BiSb5Se3Te6 [P1], substitutional cadmium on the antimony site (site 5 of 5), 1 of 10 replaced; r2SCAN+rVV10; energy of substitution: -0.29 eV
Mg5Al3 [Amm2], Pb substituting for Al (site 2 of 3), 1 in 24; PBE+D3 (remark: doubtful: it includes the strain energy of another functional's geometry); energy of substitution: 0.11 eV
Ge2SbAuTe5 [P3m1], substitutional iodine on the tellurium site (next to 6 Ge), 1 of 20 replaced; optB88-vdW (remark: doubtful: it includes the strain energy of another functional's geometry); energy of substitution: -0.73 eV
NaIO2F2 [Cmcm], substitutional lead on the sodium site, 1 of 4 replaced; SevenNet-0 (machine-learned potential); energy of substitution: 1.17 eV
AlB2-type manganese diboride, substitutional titanium on the manganese site, 1 of 8 replaced; PBE; energy of substitution: -1.63 eV
GeSi5C5Sn [R3], substitutional phosphorus on the silicon site (site 2 of 3), 1 of 10 replaced; PBE+D3 (remark: doubtful: it includes the strain energy of another functional's geometry); energy of substitution: 0.99 eV
TaNbCN [P3m1], O substituting for C (next to 6 Ta), 1 in 8; MACE-MPA-0 (machine-learned potential); energy of substitution: -1.87 eV
ordered ScIn0.5Ga0.5O3 [R3], substitutional silicon on the gallium site, 1 of 4 replaced; PET-OMat-S (machine-learned potential); energy of substitution: -1.35 eV
Al4CuIr [R-3m], substitutional iron on the iridium site, 1 of 4 replaced; PBE; energy of substitution: 1.97 eV
Pt2MoSi3 [Pmc2_1], substitutional zinc on the silicon site (next to 1 Mo, 5 Pt and 2 Si), 1 of 12 replaced; PBEsol; energy of substitution: 0.90 eV
ordered Ga0.5Al0.5N [Cm], substitutional zinc on the aluminum site (site 1 of 3), 1 of 9 replaced; MACE-MPA-0 (machine-learned potential); energy of substitution: 3.19 eV
BiPbAg2Li4 [R3m], substitutional indium on the lithium site (next to 4 Ag and 4 Li), 1 of 16 replaced; PBEsol (remark: doubtful); energy of substitution: 0.92 eV
cubic perovskite NiCaH3, substitutional lead on the calcium site, 1 of 8 replaced; SevenNet-0 (machine-learned potential); energy of substitution: 3.42 eV
zinc-blende cadmium sulfide [F-43m], substitutional phosphorus on the sulfur site, 1 of 16 replaced; PBE (remark: doubtful); energy of substitution: 2.31 eV
ordered Mo3Ga0.5Al0.5 [Pm-3], substitutional cadmium on the gallium site, 1 of 4 replaced; PBEsol; energy of substitution: 2.12 eV
ordered Cd0.5Hg0.5S [R3m], substitutional arsenic on the sulfur site (next to 3 Cd and 1 Hg), 1 of 14 replaced; MACE-MPA-0 (machine-learned potential); energy of substitution: 1.28 eV
Al2Nb3HfC2 [P3m1], substitutional tantalum on the niobium site (site 2 of 3), 1 of 12 replaced; LAK (remark: doubtful: it includes the strain energy of another functional's geometry); energy of substitution: 0.03 eV
ordered Ga0.875Al0.125As [Pm], substitutional germanium on the arsenic site (site 1 of 6), 1 of 16 replaced; MACE-MPA-0 (machine-learned potential); energy of substitution: 0.97 eV
PtCs2IBr3 [Amm2], substitutional sulfur on the iodine site, 1 of 4 replaced; SevenNet-0 (machine-learned potential); energy of substitution: 1.31 eV
In2Al3P4As [Cm], Hf substituting for In, 1 in 6; revPBE (remark: doubtful: it includes the strain energy of another functional's geometry); energy of substitution: 0.45 eV
SnSi3Ge4 [P-43m], Sb substituting for Sn, 1 in 4; r2SCAN+rVV10; energy of substitution: 0.70 eV
Hf3Sb [P6_3/mmc], substitutional gallium on the antimony site, 1 of 6 replaced; PBE; energy of substitution: -0.01 eV
SnHfO4 [Cmmm], substitutional nitrogen on the oxygen site (next to 2 Hf and 1 Sn), 1 of 16 replaced; PBE; energy of substitution: 5.07 eV
BC2N [Pmm2], Al substituting for B, 1 in 8; PET-OMat-S (machine-learned potential); energy of substitution: 4.05 eV